Simulation summary

compound & space group & method & total DOS at the Fermi energy calculated with SOC [per eV per atom] & E_coh (SOC) [eV/atom] \\
\hline
B1 Ta1 Ti1 & Cmcm & r²SCAN & 0.49 & 6.66 \\